Simulation summary

According to PBE0-D3(BJ)//ωB97X-D3(BJ), the gas-phase abstraction Ta((CH3)3CN)(N(CH3)2)3 + H → Ta((CH3)3CN)(CH3NCH2)(N(CH3)2)2 + H2 (remark: the same calculation in ωB97M-V missed its lab check on transition metals' reaction enthalpies) has an enthalpy change from reactants to products at 298 K of -54.7 kJ mol⁻¹.